DFT results

Cd₃Zn₂Se₄Te (Cm, No. 8) was studied in HSE06@PBE, where its calculated bandgap energy equals 1.37 eV. Sc₄AlGaN₆ (scandium aluminum gallium nitride) (P4/nmm, No. 129) (ε_biax = +1.5% in the (100) plane, all other strains zero) was studied in PBEsol, where its average nearest-neighbor distance ⟨dNN⟩ equals 2.151 Å, its minimum distance from Sc to its nearest neighbors equals 2.130 Å and its distance from Sc to its farthest first-shell neighbor equals 2.353 Å. ScGaO₃ (scandium gallium oxide) (Pm3̄m, No. 221) was studied in r2SCAN, where its polycrystalline Poisson's ratio ν (Hill average) equals 0.415. cubic SrZrO₃ (Pm3̄m, No. 221) was studied in PBEsol, where its polycrystalline Poisson's ratio ν (Hill average) equals 0.259, its longitudinal sound velocity vl (polycrystalline) equals 7.385 km s⁻¹, its polycrystalline transverse sound velocity equals 4.211 km s⁻¹ and its Debye temperature (elastic) equals 576.4 K. In the lab, SrZrO3 (Pnma) shows a Poisson's ratio of 0.25.